DD-PBE0 on HSE06 geometries run on wurtzite zinc(II) oxide (P63mc), Ag_Zn–Na_Zn pair, charge -1, spin 1/2, about Cs symmetry, nucleus: O with 3 Zn at 1.94 to 1.95 Å and 1 Ag at 2.26 Å, 2.26 Å from the atom with the most spin, mean of 2 alike (remark: sensitive to the k-mesh; the sign means little, as η is near 1) finished: ¹⁷O nuclear quadrupole coupling e²Qq/h = -0.98 MHz
RPBE//rev-vdW-DF2 run on reaction Hf(NH3)Cp2Cl2* → Hf(NH3)Cp2Cl* + Cl* on Hf/N-terminated HfN(100) (remark: this method puts whole depositions too far uphill) finished: surface reaction energy ΔE, each adsorbate in its own cell = -0.90 eV
PBEsol run on Mg_3 on clean β-Mo2N(001), lowest flat-lying form finished: shortest intracluster Mg–Mg distance = 3.09 Å, d_min(N_surf) = 2.10 Å, net Bader charge of the cluster = 2.85 e, sum of the Hirshfeld spin moments of the cluster atoms = 0.0 μB, cluster–support adhesion energy, E_adh (gas-phase cluster fixed in the adsorbed geometry as reference, positive for binding) = 5.69 eV
r2SCAN ΔSCF on r2SCAN+rVV10 geometries run on clean m-HfO2(-111), O atom (bonded to C) of intact adsorbed CO, coverage 0.76 per nm² (remark: not checked against measurements; less sure, as electrons probably drifted into a level that the hole pulls down) finished: chemical shift ΔEb of the oxygen 1s binding energy relative to oxygen bonded to carbon in CO vapour = -1.90 eV, final-state component ΔE_final of the O 1s shift from O bonded to C in CO gas = -2.80 eV
ωB97X-D3(BJ) run on the gas-phase ligand exchange Rh(EtCp)(cod) + Al(CH3)3 → Rh(CH3)(cod) + Al(EtCp)(CH3)2, cod: 1,5-cyclooctadiene finished: Rh-C bond length in the first product (bond formed by the reaction) = 2.03 Å, Mayer bond order of the first product's new rhodium–carbon bond = 0.95, net atomic charge of Rh in the first product by Hirshfeld partitioning = 0.34 e, length of the new aluminum–carbon bond in the second reaction product = 2.25 Å, MBO of the newly formed Al–C bond in product 2 = 1.87, q(Al) (Hirshfeld, second product) = 0.48 e
r2SCAN on HSE06 geometries run on 4H-carborundum, chlorine-for-carbon substitution paired with a vanadium-for-silicon substitution, 4H polytype, charge +3, spin 1/2, on the quasi-cubic site of C and the quasi-cubic site of Si, about Cs symmetry, nucleus: C with 4 Si at 1.94 to 2.01 Å and 1 V at 2.22 Å, 2.22 Å from the atom with the most spin (remark: in a test radical the isotropic part was over 25% off the all-electron value) finished: ¹³C isotropic hyperfine parameter a_iso = -1.18 MHz, ¹³C anisotropic hyperfine parameter b (A∥ = a + 2b) = 2.63 MHz
harmonic transition-state theory on optB88-vdW//rev-vdW-DF2 run on elementary step CH3CH(CH2)NCCH3* → CH3C(CH2)NCCH3* + H* at the Co/Si-terminated (110) surface of CoSi2 (remark: the same calculation in rev-vdW-DF2 missed its lab check on barriers; the surface itself rearranges) finished: log10 of the reverse rate constant in s⁻¹ at 300 °C, per site at unit coverages = 7.5
HSE06 (partly with r2SCAN force constants) + T-matrix and Boltzmann transport run on zinc-blende ZnSe (F-43m), Ge_Zn center, neutral (remark: the same calculation in r2SCAN missed its lab check; from a small supercell, whose images affect the defect strongly) finished: critical defect concentration for a 10% drop in κL at 300 K = 6e+18 cm^-3, critical defect concentration for a 50% drop in κL at 300 K = 1.6e+20 cm^-3
RPBE//rev-vdW-DF2 run on the reaction SiH3Cl* → SiH3* + Cl* on Ni/Si-terminated NiSi(111) precovered with 2.6 PF3 per nm², 1.16 nm² cell (remark: an adsorbed state may be short-lived; the reactant is unbound in this method, so this means little) finished: activation energy from the adsorbed reactant = 0.77 eV
r2SCAN ΔSCF on r2SCAN+rVV10 geometries run on a-InGaZnO4 functionalized with OH at 6.9 groups/nm², N atom (in C8H20N2OTa; bonded to C and Ta) of the adsorbed product of the step O-Ta(NtBu)(NEt2)2* + H2O → O-Ta(NtBu)(NEt2)(OH)* + HNEt2 (earlier: Ta(NtBu)(NEt2)3 binds at O-H and loses NEt2 as HNEt2), coverage 0.86 per nm² (remark: not checked against measurements; one small patch, and a learned potential made the glass; the surface is metastable, as it has a lower form; the product may have lower forms) finished: core-level N 1s binding-energy shift (relative to N bonded to C and Ta in gaseous Ta(NtBu)(NEt2)3) = -0.73 eV, initial-state part of the N 1s shift (relative to N bonded to C and Ta in gaseous Ta(NtBu)(NEt2)3) = 0.04 eV, final-state (screening) part of the N 1s shift (relative to N bonded to C and Ta in gaseous Ta(NtBu)(NEt2)3) = -0.77 eV
r2SCAN run on amorphous In-Ga-Zn-O (In:Ga:Zn = 1:4:1), O atom (neighbours Zn at 1.89 Å (which has 4 O), In at 2.01 Å (5 O), In at 2.12 Å (6 O)), defect-free, quenched sample 5 (remark: not checked against measurements; a learned potential made the glass) finished: initial-state contribution to the O 1s binding energy shift from the average over O atoms in the defect-free film = -0.36 eV
r2SCAN molecular dynamics run on GaP (F-43m), recoiling P atom, bonded to 4 Ga, 144-atom cell at 0 K, kicked about 3° off [110], 33° from pointing at a bonded neighbour, on a line that passes 0.2 Å from the P atom 3.9 Å ahead finished: maximum kinetic energy of any atom other than the PKA at a recoil energy of 17.2 eV = 3.4 eV, maximum kinetic energy of any atom other than the PKA at a recoil energy of 18.8 eV = 3.6 eV, maximum kinetic energy of any atom other than the PKA at a recoil energy of 20.6 eV = 3.9 eV
r2SCAN run on tungsten semicarbide (P-31m), tantalum diffusing interstitially finished: Q_Bader(Ta), lowest-energy state = 1.44 e, local magnetic moment on Ta in the most stable configuration = 0 μB, ground-state relaxation volume = 18.7 Å3, shortest Ta–C interatomic distance in the most stable configuration = 2.15 Å, shortest Ta–W interatomic distance in the most stable configuration = 2.77 Å
ωB97M-V//ωB97X-D3(BJ) run on gaseous Sc(allyl)3, name: tris(allyl)scandium finished: ΔE_relax (cation, neutral geometry → cation geometry) = -0.45 eV
PBEsol on r2SCAN+rVV10 geometries run on vacuum-separated Hf0.5Zr0.5O2 (-111) slab containing 6 cation layers and constructed from the monoclinic structure (space group P21/c), Hf and Zr in alternate planes, 2×1 cell, bare, doped with 1 Si for Hf per 88 Å² cell, dopants in the middle layers (remark: not checked against measurements) finished: reaction energy for Si doping from alpha-cristobalite, expelling monoclinic-phase HfO2 = 2.089 eV per Si, vacuum-level step change abs(ΔE_vac(doped) − ΔE_vac(undoped)) = 0.16 eV
BEEF-vdW on rev-vdW-DF2 geometries run on bare hexagonal La2O3(0001), ordered monolayer of the carboxylic acid C19H38O2 (R-COOH → RCOO* + H*, R = octadecyl, H* on a surface anion), 4.99 molecules per nm², 2 per cell (remark: not checked against measurements; includes a rearrangement of the surface) finished: reaction energy per molecule relative to the uncoated surface and gas-phase molecules (negative = favorable) = -1.45 eV